Computed values

Nb₆Ti₇Li₂O₃₀ in P3, no. 143, -4.5% [11̄00] uniaxial strain by SCAN+rVV10 (remark: doubtful) => harmonic average of the effective mass of holes over crystal directions 2.627 m_e
Sr₂SiS₄ in Ama2, no. 40 by TM => harmonic average of the effective mass of holes over crystal directions 1.513 m_e
Ga₂Se₂S in R3m, no. 160 by rev-vdW-DF2 (remark: doubtful: the cells may differ in a second way, such as a distortion that only some of them made, so their differences needn't come from the stated change) => harmonic average of the effective mass of holes over crystal directions 0.705 m_e, arithmetic mean of the Voigt and Reuss shear moduli 19.10 GPa, Young's modulus (Voigt–Reuss–Hill average) 49.29 GPa, stiffness matrix element C11 101.6 GPa, stiffness matrix element C12 43.14 GPa
GaCuSi₂O₆ in R3, no. 146, at p = 5 GPa by PBEsol (remark: doubtful) => harmonic average of the effective mass of holes over crystal directions 4.026 m_e
SnGeO₄ in Cmmm, no. 65, +2.4% biaxial strain parallel to (100) by mBEEF => harmonic average of the effective mass of holes over crystal directions 1.526 m_e, elastic strain energy 15.02 meV/atom, average in-plane normal stress (+ tensile, − compressive) 10.99 GPa
SbAs5S3Se6 in Cm, +3% uniaxial strain along [100], other dimensions held by rev-vdW-DF2 (remark: doubtful: the gap is so narrow that the bands may be inverted) => harmonic average of the effective mass of holes over crystal directions 0.267 m_e
Tl₂GeClBr₃ in Immm, no. 71 by rSCAN => harmonic average of the effective mass of holes over crystal directions 0.147 m_e, median photon energy of the optical transitions 5.039 eV
C₁₀H₁₂P₂O₄ in P1̄, no. 2 by rVV10 => harmonic average of the effective mass of holes over crystal directions 2.192 m_e
CH₇N₇O₄ in Pc, no. 7 by LDA (remark: doubtful) => harmonic average of the effective mass of holes over crystal directions 5.551 m_e
CH₇Ga₃O in P1̄, no. 2, -2.4% biaxial strain parallel to (010) by HSE06+D3(BJ) (remark: doubtful) => harmonic average of the effective mass of holes over crystal directions 1.067 m_e
C₉Fe₃O₉Te₂ in P1̄, no. 2, at p = 1 GPa by HSE06 (remark: doubtful) => harmonic average of the effective mass of holes over crystal directions 4.121 m_e
Bi₃Mg₄Rb in P4/mmm, no. 123 by r²SCAN+D3(BJ) => harmonic average of the effective mass of holes over crystal directions 0.457 m_e